Within MACE-MPA-0 (machine-learned potential), AuGa3As2Se2 [P-4m2] (remark: without LO-TO splitting) is found to have a highest-frequency Γ mode without LO–TO splitting of 245 cm-1.
tetragonal Ca₂NiO₃Br [P4/nmm] was studied in rVV10 (remark: without LO-TO splitting), where its highest-frequency Γ mode without LO–TO splitting equals 589 cm-1.
rhombohedral MgCdZn₂O₄ [R3m] was studied in MACE-MPA-0 (machine-learned potential) (remark: without LO-TO splitting), where its highest-frequency Γ mode without LO–TO splitting equals 560 cm-1.
trigonal In₅AlP₃Sb₃ [P3m1] was studied in optPBE-vdW (remark: without LO-TO splitting), where its highest-frequency Γ mode without LO–TO splitting equals 399 cm-1.
Within PET-OMat-S (machine-learned potential), orthorhombic ScPtAuCu [Pmmm] (remark: without LO-TO splitting) is found to have a highest-frequency Γ mode without LO–TO splitting of 211 cm-1.
Within PET-MAD-S 1.6 (machine-learned potential), BaAu4Sb2 [R-3m] (remark: without LO-TO splitting) is found to have a highest-frequency Γ mode without LO–TO splitting of 128 cm-1.
Within PET-OMAD-S (machine-learned potential), tetragonal ScPt₅Sn₂ [I4/mmm] (remark: without LO-TO splitting) is found to have a highest-frequency Γ mode without LO–TO splitting of 236 cm-1.
MgZnLa2Sn2 [Immm] was studied in PBEsol (remark: without LO-TO splitting), where its highest-frequency Γ mode without LO–TO splitting equals 245 cm-1.
rhombohedral SrNiCuZn [R3m] was studied in PBEsol (remark: without LO-TO splitting), where its highest-frequency Γ mode without LO–TO splitting equals 248 cm-1.
Rb3TeO3F3 [R3] was studied in SevenNet-l3i5 (machine-learned potential) (remark: without LO-TO splitting), where its highest-frequency Γ mode without LO–TO splitting equals 738 cm-1.
Within HSE06, LaCuGe [P-6m2] (+1.5% biaxial strain in the (0001) plane, other dimensions held) (remark: without LO-TO splitting) is found to have a highest-frequency Γ mode without LO–TO splitting of 193 cm-1.
cubic Sr₂RuBiO₆ [Fm3̄m] was studied in MACE-MPA-0 (machine-learned potential) (remark: without LO-TO splitting), where its highest-frequency Γ mode without LO–TO splitting equals 664 cm-1.
Within PET-OMat-S (machine-learned potential), trigonal TiV₃Pb₂Ge₂ [P3m1] (remark: without LO-TO splitting) is found to have a highest-frequency Γ mode without LO–TO splitting of 309 cm-1.
Ti3VN4 [Cmmm] was studied in GFN1-xTB (tight binding) (remark: without LO-TO splitting), where its highest-frequency Γ mode without LO–TO splitting equals 486 cm-1.
Within PBEsol, orthorhombic Pb₆S₂SeTe₃ [Pmmm] (remark: without LO-TO splitting) is found to have a highest-frequency Γ mode without LO–TO splitting of 177 cm-1.
Within CHGNet 0.3.0 (machine-learned potential), trigonal Ba₃ScMn₂O₉ [P3̄m1] (remark: not the ground state; without LO-TO splitting) is found to have a highest-frequency Γ mode without LO–TO splitting of 670 cm-1.
Within MACE-MPA-0 (machine-learned potential), monoclinic Pd₃Co₄Ni [Pm] (remark: without LO-TO splitting) is found to have a highest-frequency Γ mode without LO–TO splitting of 252 cm-1.
orthorhombic Hf₂TiNi₄Ge₄ [Immm] was studied in PBEsol (remark: without LO-TO splitting), where its highest-frequency Γ mode without LO–TO splitting equals 309 cm-1.
tetragonal FeCo₅Ge₂ [I4/mmm] was studied in MACE-MPA-0 (machine-learned potential) (remark: without LO-TO splitting), where its highest-frequency Γ mode without LO–TO splitting equals 220 cm-1.
Within LDA, BaAuSeF [P4/nmm] (remark: without LO-TO splitting) is found to have a highest-frequency Γ mode without LO–TO splitting of 278 cm-1.
Within MACE-MPA-0 (machine-learned potential), tetragonal HfCu₂Zn [P4/mmm] (cell parameters taken from TiCu₂Zn) (remark: doubtful: it relaxed to a cell whose proportions differ from the given one's by over 8%; without LO-TO splitting) is found to have a highest-frequency Γ mode without LO–TO splitting of 217 cm-1.
Within r2SCAN+D4, monoclinic C₁₄H₈Te₂ [P2₁/c] (remark: without LO-TO splitting) is found to have a highest-frequency Γ mode without LO–TO splitting of 3193 cm-1.
orthorhombic Ba₂Pd₂Al [Fdd2] was studied in PET-OMat-S (machine-learned potential) (remark: without LO-TO splitting), where its highest-frequency Γ mode without LO–TO splitting equals 260 cm-1.
monoclinic Nb₉Ir [C2/m] was studied in PET-OMat-S (machine-learned potential) (remark: without LO-TO splitting), where its highest-frequency Γ mode without LO–TO splitting equals 236 cm-1.